Computed values

tetragonal ZrTi₂N₃ (#139), Ti_Zr⁰, 30-atom supercell, elemental reference states by MACE-MPA-0 (machine-learned potential) → formation energy E_f -0.12 eV
L12 MnPt₃ (#221) by GGA-PBEsol → near-Fermi-level density of states (DOS, window half-width ≈ 0.2 eV) 0.804 states/eV per atom, mean Fermi speed 4.111 10⁵ m/s, spin polarization ratio near the Fermi energy 28.92 %, highest spin moment of any atom 3.705 μ_B; vs expt.: ordered moment 3.64 μB (Cu3Au type, for Mn)
monoclinic In₂Al₅AsSbP₅ (#8) by LDA (remark: doubtful: it includes the strain energy of another functional's geometry) → E_f -0.42 eV per atom
RuIr (P-6m2), (11-20) surface, 6.8 Å film by BLYP (remark: doubtful: it includes the strain energy of another functional's geometry) → surface energy per unit area 2.36 J/m2
AuCuBi (P4/nmm), (100) surface, 6.3 Å film by GGA-PBE → near-Fermi-level density of states (DOS, window half-width ≈ 0.2 eV) 0.559 states/eV per atom
trigonal ordered Zr₀.₂₅Ti₀.₇₅Re₂ (#156) by AM05 → near-Fermi-level density of states (DOS, window half-width ≈ 0.4 eV) 1.081 states/eV per atom
monoclinic AlInGa₂SbAs₃ (#6) by GGA-PBEsol → energy relative to the composition-weighted average of AlInGa₂Sb₄ and AlInGa₂As₄ in their Pm forms 3.603 meV/atom
NaCoO2 (Pmmn), (010) surface, 4.3 Å film by GGA-PBEsol → near-Fermi-level density of states (DOS, window half-width ≈ 0.2 eV) 0.473 states/eV per atom, spin polarization ratio near the Fermi energy -56.88 %, highest spin moment of any atom 1.574 μ_B